[r²SCAN+rVV10] AsAuBi in No. 198: heat of formation = 0.00 eV/atom